PBE0 predicts that BiCuO2 (space group Pma2) has a computed energy gap of 2.73 eV.
GGA-PBEsol gives PSeV (space group Immm) (biaxial ε_∥ = +0.75%, (001) plane) a computed energy gap of 0.00 eV.
vdW-DF-C09 predicts that Al9Nb4NiRu2 (space group P4mm) has a computed energy gap of 0.00 eV.
optB88-vdW gives RuTa2W2 (space group I4/mmm) a computed energy gap of 0.00 eV.
GGA-PBEsol gives AlCW2 (space group P63/mmc) (under +3.38% shear between [11-20] and [0001]) a computed energy gap of 0.00 eV.
GGA-PBEsol predicts that Sc3Co2Ga (space group P4/mmm) (spins alternating (110) planes) has a computed energy gap of 0.00 eV.
HSE06+D3(BJ) predicts that C26H26I2N2S3 (space group P-1) has a computed energy gap of 1.52 eV.
HSE gives Fe2In (space group P-3m1) a computed energy gap of 0.00 eV.
HSE gives orthorhombic MgN2Si (space group Pna21) a computed energy gap of 5.59 eV. Experiment gives MgN2Si (Pna21) a band gap of 5.6 eV (X-ray emission and absorption).
HSE gives S2SeY2 (space group Immm) a computed energy gap of 2.80 eV.
vdW-DF2 gives C3Pb3Si2 (space group Fmm2) a computed energy gap of 0.00 eV.
HSE gives CuO4RbW (space group I-4) (biaxial ε_∥ = +1.5%, (001) plane) a computed energy gap of 3.11 eV.
AM05 predicts that FeSi2 (space group Cmce) (biaxial ε_∥ = +3%, (100) plane) has a computed energy gap of 0.63 eV. When unstrained FeSi2 (β, Cmce) is measured, the band gap is 0.85 eV (direct).
ωB97X predicts that HfO6ScTa (space group P-31c) (biaxial ε_∥ = -0.75%, (0001) plane) has a computed energy gap of 10.36 eV.
GGA-PBEsol predicts that Al7As3Bi2P2 (space group R3m) (biaxial ε_∥ = +0.8%, (0001) plane) has a computed energy gap of 0.00 eV.
GW (G0W0@r2SCAN) gives Y4PdO7 (space group C2/m) a computed energy gap of 2.45 eV.